[rev-vdW-DF2] CH3CHI adsorbed on Mo(110) precovered with 10.7 CO per nm², 1.12 nm² cell (remark: the layer rearranges into a higher form than its reference, and a lower one may exist; an adsorbed state may be short-lived): shortest bond from adsorbate C to surface Mo = 2.25 Å, shortest bond from adsorbate I to surface Mo = 2.72 Å, longest C-H bond length within the adsorbate = 1.10 Å, C-C bond length within the adsorbate = 1.51 Å, C-I bond length within the adsorbate = 2.26 Å